formula	space group	theory	result
Cs2UO2Se2	C2/m, no. 12	HSE06 hybrid DFT	calculated VBM–CBM gap 2.31 eV
HfV5Ga6	Cmmm, no. 65	r2SCAN meta-GGA	DOS at the Fermi level 0.40 per eV per atom
La2MnPd3Sn4	P-4m2, no. 115	r2SCAN meta-GGA	density of states at the Fermi level with spin-orbit coupling 0.40 per eV per atom
AgCdRhCl6	P-31c, no. 163	r2SCAN meta-GGA	number of electrons in occupied 3p states per Cl atom 5.5; normalized first moment of the occupied Cl 3p projected density of states about the VBM -2.82 eV